Calculated properties

- RuO2 (P42/mnm), S trapped at a vacancy of Ru, S next to 3 O: r²SCAN (remark: not checked against measurements; run without spin, though r2SCAN would give the crystal moments) interstitial S–vacancy binding energy without zero-point correction (positive = attractive) 4.54 eV, vacancy trapping energy of interstitial sulfur with zero-point correction (positive when trapping is favorable) 4.57 eV
- amorphous Ga-Zn-O with Ga:Zn = 1:2, O atom (bonded to 3 Zn; 3.21 Å from the defect) at interstitial H (charge -1; as H on metal; nearest metals Zn at 1.6 Å, Ga at 2.9 Å, Zn at 3.0 Å, Zn at 3.2 Å and Ga at 3.4 Å): HSE06 on r²SCAN geometries (remark: such values missed their lab check; a learned potential made the glass; usually not the lowest form at this charge) ¹⁷O QCC (C_Q) 4.99 MHz
- amorphous GeSe, reaction Ge-Se + H2O → Ge-OH + H-Se of one molecule with one Ge-Se bond, at one 2.47 Å bond picked as typical, with the attacked Ge bonded to 2 Se and 2 Ge, and the leaving Se to 3 Ge at angles of 111° and 116° to the bond, in the product: r²SCAN+rVV10 (remark: a learned potential made the glass) net charge on the attacked Ge by Bader partitioning 0.85 e, Bader charge on the leaving Se atom -0.28 e, Bader charge of the molecule-derived O -1.24 e, Bader effective charge of the H atom that undergoes transfer -0.04 e
- Si-on-Ga substitution close to the Al2O3/GaN(0001) heterointerface, 6.1 Å into the GaN from its (0001) gallium-face interface with Al2O3 (interface 1): TASK (remark: one site in one model; shallow levels aren't counted) stable charge state q for E_F anywhere in the GaN band gap 1 e
- ligand redistribution TaHF4(g) + BH3(g) → TaH2F3(g) + BH2F(g): collision-limit rate theory on PW6B95-D3(BJ)//ωB97X-D3(BJ) (remark: not checked against measurements; no saddle was found, and the real rate may be far lower; the pair may be trapped as a complex) upper limit to log₁₀ k at 100 °C (high-pressure limit, k in cm³ molecule⁻¹ s⁻¹) -13.1, upper limit to log₁₀ k at 200 °C (high-pressure limit, k in cm³ molecule⁻¹ s⁻¹) -12.1, upper limit to log₁₀ k at 300 °C (high-pressure limit, k in cm³ molecule⁻¹ s⁻¹) -11.5, upper limit to log₁₀ k at 400 °C (high-pressure limit, k in cm³ molecule⁻¹ s⁻¹) -11.1
- Hf(NMe2)4 adsorbed on bare WC(0001), ending in W, adsorbed as the whole molecule, 1.14 per square nanometre: r²SCAN+rVV10 (remark: this method missed its lab check; at best metastable, as a reacted form is lower in r2SCAN+rVV10) adsorption energy E_ads (negative = exothermic) -3.99 eV
- aqueous reaction Si(OH)2(OSiH3)(CH2CH2CH2NH2) + H3PO4 → Si(OH)2(OP(O)(OH)2)(CH2CH2CH2NH2) + SiH3(OH), solutes in molecular (undissociated) form, 1 M in pure water, implicit solvation only: PBE0-D3(BJ)/SMD//B3LYP-D4 (remark: checked against only a few measurements) Gibbs free energy of reaction at 25 °C -45.8 kJ/mol
- interstitial F in the Rh(100) subsurface, 1.7 F atoms/nm², lowest-energy site 2.15–4.3 Å below the surface: r²SCAN+rVV10 on rescaled rev-vdW-DF2 geometries (remark: the same calculation in rev-vdW-DF2 missed its lab check on pure metals) absorption energy E_abs of F referenced to HF(g) − 1/2 H2(g) (negative when exothermic) 4.98 eV, relative energy (on-surface fluorine taken as zero) 5.37 eV
- gas-phase dissociation CoCp(PF3) → CoCp + PF3: r²SCAN-D4//ωB97X-D3(BJ) (remark: not checked against measurements) D_0 2.31 eV
- parallel bilayer of CdI2-type ZnBr2 on SnS2 midway between AbC AbC and AbC BcA stacking, registry given bottom first, anions in caps, strained to a shared lattice constant a: rev-vdW-DF2 in Quantum ESPRESSO on VASP's geometries (remark: not checked against measurements; sensitive to the choice of valence shells) stacking energy relative to AbC AbC 15.63 meV per unit cell
- α-cristobalite SiO2(101) surface with a single-silanol density of 4.9 nm⁻², reaction O-SiHMe(OEt)* + O3 → O-SiH(OEt)(OOOMe)* (oxidant's insertion; following O-H* + SiHMe(OEt)2 → O-SiHMe(OEt)* + EtOH; the grafted Si is bonded to one O of the surface), 1.63 nm² simulation cell: transition-state theory on ωB97M-V//r²SCAN+rVV10 (remark: not checked against measurements; a lower path may exist; one determinant describes ozone poorly) base-10 logarithm of the per-site rate (s⁻¹, per free site) of barrier crossing from the gas at 1 Torr and 100 °C -12.0, base-10 logarithm of the per-site rate (s⁻¹, per free site) of barrier crossing from the gas at 1 Torr and 200 °C -9.1, base-10 logarithm of the per-site rate (s⁻¹, per free site) of barrier crossing from the gas at 1 Torr and 300 °C -7.2, base-10 logarithm of the per-site rate (s⁻¹, per free site) of barrier crossing from the gas at 1 Torr and 400 °C -5.8, log10 of the rate coefficient in s⁻¹ for crossing the barrier out of the adsorbed state at 100 °C -5.0, log10 of the rate coefficient in s⁻¹ for crossing the barrier out of the adsorbed state at 200 °C -1.6
- aqueous [Mg(C3H2O4)(OH)(H2O)3]⁻, octahedral, singlet, ligand bound by 2 carboxyl O; ligand, in any protonation state: malonate: ωB97M-V/SMD//B3LYP-D4 with no outer waters Wiberg index of the magnesium–carboxyl oxygen bond 0.11, Wiberg bond order of the Mg–hydroxide bond 0.12, lowest Mg–O(H2O) WBI 0.06, Mg–H₂O Wiberg bond order (highest value) 0.09
- 4H-SiC (P63mc), complex of the hydrogen interstitial and sulfur replacing carbon, at a cubic (k) C lattice site, total spin moment 0 μB in the +3 charge state and 1 μB in the +2 charge state: DD-r²SCAN (remark: it has rearranged away from the named sites; one charge is never the lowest (negative U); the pair isn't bound at some charges) ε(2+/3+) − E_v 1.65 eV, E_c − ε(2+/3+) 1.85 eV
- substitutional H at a site 2.1 Å below the Ru(0001) surface, H against the vacancy wall, formation of the vacancy counted: BEEF-vdW on rescaled rev-vdW-DF2 geometries (remark: the same calculation in rev-vdW-DF2 missed its lab check on pure metals) ΔE_sub for H replacing Ru, gas-phase ½ H2 and solid Ru references 2.39 eV, impurity segregation energy, E(this site) − E(same site type 4.2 Å deep) -0.29 eV
- tetragonal Ti2CN (I41/amd), niobium replacing titanium, atomically ordered alloy: r²SCAN Bader charge on Nb 1.95 e, Nb magnetic moment 0 μ_B, trace of the relaxation volume tensor 2.8 Å³, shortest niobium-carbon distance 2.13 angstrom, shortest niobium-nitrogen distance 2.16 angstrom
- C GB diffusion, Σ5 (001) twist boundary in fcc Cu: PBEsol (remark: the same calculation in r2SCAN missed its lab check) excess energy of C on a substitutional site over the most favorable C configuration there 0.85 eV, relative stability of the C interstitial (energy above the lowest-energy C state there) 0.00 eV
- AlN, complex of a nitrogen vacancy defect and calcium replacing aluminum, spin magnetic moments of 0 and 1 μB in charge states 0 and -1, respectively: HISS (remark: from an extrapolated curve; such barriers missed their lab check, and real ones can be far lower) ΔE_b for electron capture, q = 0 (classical, from potential energy curves along the configuration coordinate) 0.10 eV
- diamond-cubic Ge (Fd-3m), interstitial Mn, at the measured lattice, charge +1, spin 2, about C3v symmetry, nucleus: Ge with 4 Ge at 2.45 Å, 4.91 Å from the atom with the most spin: r²SCAN on HSE06 geometries (remark: the isotropic part lacks core polarization) isotropic ⁷³Ge hyperfine constant 4.46 MHz, anisotropic ⁷³Ge hyperfine coupling constant b (A∥ = a + 2b) -0.11 MHz
- H⁺ release from aqueous [Ca(C4H5O6)(H2O)7]⁺ yielding dissolved [Ca(C4H4O6)(H2O)5] plus 2 H2O, ligand, in any protonation state: L-tartrate: r²SCAN-D4/SMD//B3LYP-D4 with 12 explicit outer waters (remark: the same calculation in ωB97M-V/SMD missed its lab check; the method's mean absolute error on like measurements is 2.6 log units) dissociation constant (pKa, 25 °C) -2.4
- cleavage of chlorine from surface-bound AlHCl2, with AlHCl and Cl both staying adsorbed, on NiAl(100) terminated by aluminum: rev-vdW-DF2 length of the breaking Al-Cl bond in the transition state 2.98 angstrom, imaginary frequency of the transition state (magnitude, rigid slab) 82 1/cm, transition-state net Bader charge of the adsorbate -1.56 e, E_ZPE(TS) − E_ZPE(IS) 0.00 eV
- hexagonal ZrB2 (P6/mmm), cadmium diffusion by exchange with a vacancy, substitutional on the Zr site, paired with a Zr vacancy, chemical potentials limited by the elemental phases or spontaneous vacancy formation, competing compounds neglected: PBEsol on r²SCAN geometries (remark: the same calculation in r2SCAN missed its lab check; may not be converged with the cell's size; diffusion in real samples may be far faster) activation energy for diffusion including vacancy formation in the zirconium-rich limit 10.90 eV, activation energy for diffusion including vacancy formation in the boron-rich limit 7.65 eV
- In-Ga-Zn oxide (amorphous, 2:1:2 metal atomic ratio), In atom (bonded to 6 O at 2.10 to 2.24 Å), no defects, quench #5: r²SCAN with semicore states (remark: such values missed their lab check, which had only other elements; a learned potential made the glass) nuclear quadrupole interaction constant C_Q(¹¹⁵In) 149 MHz
- glassy HfAl2O5, reaction Hf-O + H2 → Hf-H + H-O of one molecule with one Hf-O bond, reaction at one typical 2.11 Å bond, where the attacked Hf has 7 O ligands and the departing O binds 2 Al and 1 Hf at 100° and 101° to that bond: PBE0-D3(BJ) on r²SCAN+rVV10 geometries (remark: barely checked against measurements; a learned potential made the glass; other bonds change too; probably about 0.2 eV too low, to judge by coupled cluster on molecules; the search is unsure in glasses with a metal; the attacked bond doesn't fully break) relative TS energy ΔE_TS (w.r.t. the gas-phase reactant and guest-free glass) 2.45 eV, E_act with respect to the molecule's most favorable state next to the bond 1.58 eV
- In-Ga-Zn oxide (amorphous, 5:1:6 metal atomic ratio), O atom (bonded to 3 In and 1 Ga; 3.51 Å from the defect) at an O vacancy with one H 3.3 Å away (charge -1; as H on metal; the missing O was bonded to 2 In and 2 Zn; the metals nearest to the vacant site are In at 1.6 Å, Zn at 1.8 Å, Zn at 2.0 Å, Zn at 2.3 Å and Zn at 3.6 Å): HSE06 on r²SCAN geometries (remark: such values missed their lab check; a learned potential made the glass; it may ionize in a larger cell; metals trap two of the electrons, and in HSE06 such forms are almost never as stable as charge +1) ¹⁷O QCC (C_Q) 2.20 MHz